{"formula": "aluminum substituted on the hafnium site at the 180° domain wall on (110) in ferroelectric Pca2_1 HfO2", "case": "with the tetragonal pattern reversed and the polar layers in register, charge -1, defect at (0, 0, 0) of the non-polar parent's cell, one defect per 73 Å² of wall, wall moving with oxygen crossing the cation plane", "xc": "PBEsol on r2SCAN+rVV10 geometries", "remark": "not checked against measurements; depends on the cell's width", "activation energy for motion of an equal area of pristine domain wall [eV]": 0.276}
{"formula": "Si_Al at the 180° domain wall parallel to (21-30) in hexagonal wurtzite AlN", "case": "IDB* domain wall, kink-to-kink distance 2½ cells, step carried by the kinks already present, charge state q = +1, planar defect density of 1 per 82 Å² of wall", "xc": "r2SCAN on r2SCAN+rVV10 geometries", "remark": "not checked against measurements", "activation energy for motion of an equal area of pristine domain wall [eV]": 1.027}
{"formula": "tungsten substituted on the hafnium site at the 180° domain wall on (010) in ferroelectric Pca2_1 HfO2", "case": "tetragonal order parameter of opposite sign on the two sides, polar layers in registry, local Pbca stacking, charge q = +2, defect at (0, 0, 0) referred to the nonpolar parent cell, 53 Å² of wall per defect, wall moves by O shifting across the cation plane", "xc": "r2SCAN+rVV10", "remark": "not checked against measurements", "activation energy for motion of an equal area of pristine domain wall [eV]": 0.826}
{"formula": "Sr in place of Hf at the 180° domain wall on (010) in polar orthorhombic (Pca21) HfO2", "case": "with the tetragonal pattern reversed and the polar layers in register, which is locally Pbca, charge -2, defect at (0, 0, 0) of the non-polar parent's cell, one defect per 53 Å² of wall, wall moving with oxygen crossing the cation plane", "xc": "PBEsol on r2SCAN+rVV10 geometries", "remark": "not checked against measurements", "activation energy for motion of an equal area of pristine domain wall [eV]": 0.806}
{"formula": "La_Hf–V_O pair at the 180° domain wall lying in the (010) plane of the polar o-phase (Pca2₁) of Hf0.5Zr0.5O2", "case": "cations ordered in alternating (001) layers, Pbca-type wall reversing the tetragonal pattern but keeping polar-layer registry, q = +1 complex involving a 3-coordinate O site, at (0, 0, 0) and (-0.25, -0.25, 0.25) in the paraelectric parent cell, one per 53 Å² of wall, switching path with O going through the cation plane", "xc": "HSE06 on r2SCAN+rVV10 geometries", "remark": "not checked against measurements", "activation energy for motion of an equal area of pristine domain wall [eV]": 0.849}
{"formula": "(100) 180° domain wall decorated with an oxygen vacancy in tetragonal PbTiO3", "case": "coherently strained on SrTiO3, defect in the +2 charge state at (0, 0.5, 0.5) of the non-polar reference cell, areal defect density on the wall 1/65 Å⁻², flat-wall migration", "xc": "r2SCAN+rVV10", "remark": "not checked against measurements", "activation energy for motion of an equal area of pristine domain wall [eV]": 0.317}
{"formula": "V_N at a (10-10) 180° domain wall in wurtzite AlN", "case": "inversion domain boundary of zigzag IDB* type, charge state +3, wall area per defect 93 Å², wall advancing as a flat plane", "xc": "LDA on r2SCAN+rVV10 geometries", "remark": "not checked against measurements", "activation energy for motion of an equal area of pristine domain wall [eV]": 2.976}
{"formula": "aluminum substituted on the zirconium site at the 180° domain wall on (010) in ferroelectric Pca2_1 ZrO2", "case": "tetragonal order parameter of opposite sign on the two sides, polar layers in registry, local Pbca stacking, charge q = -1, defect at (0, 0, 0) referred to the nonpolar parent cell, 54 Å² of wall per defect, wall moves by O shifting across the cation plane", "xc": "r2SCAN+rVV10", "remark": "not checked against measurements", "activation energy for motion of an equal area of pristine domain wall [eV]": 0.656}